compound  theory  remark  segregation energy from the energetically most favorable site in bulk ruthenium (negative if exothermic) [eV]
grain-boundary diffusion of Sb along the (11-21)[1-100] symmetric tilt boundary of hcp Ru  r2SCAN  this method missed its lab check  -0.57